First-principles data

crystal	symmetry	theory	computed band gap [eV]	measured
C$_{10}$H$_8$CdCl$_2$I$_2$N$_2$	P2$_1$/c	HSE06	3.56	-
Cu3CrTe2S2	Cmm2	HSE06	0.00	-
O$_8$P$_2$W	C2/m	GW (G0W0@r²SCAN)	4.78	-
SrMgCuZn2	Imm2	r2SCAN	0.00	-
FO$_4$Rb$_3$S	I4/mcm	HSE06	7.06	-
I$_4$KY	C2/m	HSE06	3.13	-
S$_3$Ta	C2/m	HSE06	0.00	S3Ta (orthorhombic, C2221): band gap 0.14 eV (Peierls (CDW) gap, low-temperature state below 215 K, resistivity vs temperature)
MnSe$_4$Zr$_2$	C2/m	HSE06	0.00	-
GaPSSe$_3$	P1	r²SCAN+rVV10	1.79	-
Au$_2$NiPd	P4/mmm	HSE06	0.00	-
F$_4$Fr$_2$Yb	I4/mmm	HSE06	0.65	-
ScAgAl2	Pnma	r2SCAN	0.00	-
C$_{12}$H$_8$N$_4$O$_9$	P$\bar{1}$	HSE06	3.26	-
K3SiH7	C2/m	HSE06	3.50	-
Cd$_2$Li$_3$O$_6$Rh	C2/m	HSE06	0.61	-
Ti3NbN	Pm-3m	r2SCAN	0.00	-
Pt$_2$Sr$_2$Zn$_3$	C2/m	r2SCAN	0.00	-
Al$_3$CdLi$_4$	P$\bar{4}$m2	r2SCAN	0.00	-
Ca$_2$S$_4$Si	Fddd	HSE06	3.72	-
C5H4NBr3	C2/m	HSE06	3.21	-
Br$_{12}$MoNa$_6$	R$\bar{3}$	HSE06	1.32	-
Ag$_2$Au$_3$Pd$_4$	C2/m	r2SCAN	0.00	-
InAl3(BO3)4	R32	HSE06	4.87	-
CrP$_2$RbS$_4$Se$_3$	C2	r²SCAN+rVV10	2.05	-